With HSE06, we obtain for Mg substituting for Ge in Y5Ge3 (P63/mcm) (1 in 12) a substitution energy E_sub of 3.2 eV.
With r2SCAN, we obtain for the point defect Ni_Ti (6-fold site) in epsilon-titanium(II) oxide (1 out of 18) a substitution energy E_sub of 4.0 eV.
With r²SCAN+rVV10, we obtain for Ti substituting for Zr in Ba2ScZrO6 (Fm-3m) (1 in 4) a substitution energy E_sub of 0.6 eV.
Calculations on the point defect I_Se in Pb3S2Se (No. 15) (1 out of 6) with optB88-vdW (remark: doubtful: it includes the strain energy of another functional's geometry) yield a substitution energy E_sub of 0.0 eV.